DFT results

rhombohedral BiY₃Na₄S₈ (R3̄m, #166) was studied in r²SCAN shifted to the HSE06 gap with spin–orbit coupling, where its refractive index n (λ → ∞) equals 2.38, its high-frequency relative permittivity equals 5.66, its real refractive index (589 nm) equals 2.55, its static electronic birefringence equals 0.158, its 589 nm birefringence equals 0.213 and its Abbe number Vd equals 9.5.

Ba3GaAs3 (Pnma) was studied in r²SCAN+rVV10, where its heat of formation equals -1.24 eV per atom.

Within r²SCAN+rVV10, C14H11N5 (P-1) is found to have a hole effective mass at 24° from [11̄0] of 2.9 m_e, a m* of holes at 23° from the normal to (001) of 6.0 m_e and a hole effective mass at 12° from [110] of 12 m_e.

Within r2SCAN, rhombohedral ScBaF₆ (R3̄m, #166) is found to have a density of electronic states at εF of 0.58 per eV per atom.

tetragonal AuNi₂Ta (I4̄m2, #119) was studied in r2SCAN, where its Ta 5d electron count per atom (filled states) equals 4.1, its centroid of the occupied Ta 5d PDOS (EF = 0) equals -3.53 eV, its Ni 3d electron count per atom (filled states) equals 8.9, its centroid of the occupied Ni 3d PDOS (EF = 0) equals -2.33 eV, its Au 5d electron count per atom (filled states) equals 9.4 and its centroid of the occupied Au 5d PDOS (EF = 0) equals -6.40 eV.

cubic MoScF₆ (Fm3̄m, #225) was studied in r²SCAN+U, where its Sc 3d electron count per atom (filled states) equals 1.0, its barycentre of the filled part of the Sc 3d band referenced to the valence band edge Ev equals -5.13 eV, its Mo 4d electron count per atom (filled states) equals 3.8, its barycentre of the filled part of the Mo 4d band referenced to the valence band edge Ev equals -2.40 eV, its F 2p electron count per atom (filled states) equals 5.6 and its barycentre of the filled part of the F 2p band referenced to the valence band edge Ev equals -4.44 eV.

Within HSE06, monoclinic HoNa₃Cl₆ (P2₁/c, #14) (remark: 4f levels left out) is found to have a calculated direct band gap of 6.80 eV.

Within r²SCAN+rVV10, monoclinic BeAgCsCl₄ (P2₁/m, #11) is found to have a conduction-band effective mass at 4° from the a axis of 0.45 m_e, an electron effective mass along the b axis of 0.49 m_e and a me* (4° from c*) of 0.83 m_e.

Measurements on Mg3(PO4)2·8H2O (C2/c) find a density of 2.17 g/cm³. bobierrite (Mg₃(PO₄)₂·8H₂O) was studied in r²SCAN+rVV10, where its modulus of elasticity in shear equals 26.2 GPa, its elastic modulus equals 67.6 GPa, its Poisson's ratio (μ) equals 0.29, its ρ equals 2.22 g/cm³, its K equals 51.5 GPa and its universal anisotropy index A^U equals 2.0.

monoclinic CrBiAsO₆ (C2, #5) was studied in r²SCAN+U, where its K/μ equals 2.50, its vl equals 5.98 km/s, its vt equals 3.05 km/s, its average acoustic velocity equals 3.42 km/s, its θD equals 447 K and its minimum phonon thermal conductivity equals 1.3 W m-1 K-1.

Within r2SCAN, NiAuZn3 (P21/m) is found to have an electric field gradient Vzz at Ni of -1.53 ×10²¹ V/m², an asymmetry parameter of the electric field gradient at Ni of 0.59, a Ni quadrupolar coupling magnitude of 6.00 MHz and a highest Ni NQR frequency of 3.17 MHz.

rhombohedral Cd₄Te₃Se (R3m, #160) was studied in HSE06, where its calculated bandgap equals 1.19 eV.